Calculated properties

NHN* dissociation to N2* + H* at the (10-11) surface of ruthenium
functional: RPBE//rev-vdW-DF2
forward activation barrier from the adsorbed reactant: 0.84 eV